DFT results

[DFT-HSE06] ScSbTe3 (Pnma), (010) slab, film 6.3 angstroms in thickness: E_vac − E_CBM = 4.6 eV
[DFT (LDA)] PdCs2Sb2 (Cmcm), (010) slab, film 22.6 angstroms in thickness: E_vac − E_CBM = 1.9 eV